Calculated properties

compound; space group; case; functional; remark; result
LaFe₂Ge₂; I4/mmm, no. 139; -; PBEsol; -; density of states within about 0.2 eV of the Fermi level 0.816 states/eV per atom
MoCrAl; I4mm, no. 107; (1 1 0) surface, 6.6 Å thick film; PBE; doubtful; density of states within about 0.2 eV of the Fermi level 0.827 states/eV per atom
Mo2AsP; Pmn21; -; WC; -; density of states within about 0.2 eV of the Fermi level 0.535 states/eV per atom
face-centered cubic platinum; -; (0 0 1) surface, 3.9 Å thick film; LDA; -; density of states within about 0.2 eV of the Fermi level 1.789 states/eV per atom
CeCu₂Ge₂; I4/mmm, no. 139; (1 0 0) surface, 8.2 Å thick film; PBEsol; -; "density of states within about 0.2 eV of the Fermi level 1.833 states/eV per atom; spin polarisation near the Fermi level 66.04 %; largest spin moment on one atom 0.815 μB"
Hf₅C₂N₃; R-3m, no. 166; (1 0 0) surface, 11.2 Å thick film; r²SCAN; -; density of states within about 0.2 eV of the Fermi level 0.293 states/eV per atom
tungsten diphosphide; C2/m, no. 12; (1 0 0) surface, 7.4 Å thick film; vdW-DF2; -; density of states within about 0.2 eV of the Fermi level 0.528 states/eV per atom
TiMoRe₂; Fm-3m, no. 225; (1 1 0) surface, 4.4 Å thick film; PBEsol; doubtful; density of states within about 0.2 eV of the Fermi level 0.929 states/eV per atom
Zr2Fe; I4/mcm; (101) surface, 10.4 Å film; LDA; -; density of states within about 0.2 eV of the Fermi level 1.224 states/eV per atom
VNbCN; P3m1, no. 156; (11-20) surface, 5.8 Å thick film; PBE; -; density of states within about 0.2 eV of the Fermi level 0.776 states/eV per atom
HfTaSe₄; P2/m, no. 10; ultrathin sheet, 3-layer; r2SCAN+rVV10; -; density of states within about 0.2 eV of the Fermi level 0.350 states/eV per atom
TaGaAs; C2, no. 5; (0 0 1) surface, 4.5 Å thick film; LDA; -; density of states within about 0.2 eV of the Fermi level 0.486 states/eV per atom